Calculated properties

According to LDA, aluminum selenide(010) surface (Cc, No. 9) (13.4 Å thick) has an EA of 4.4 eV.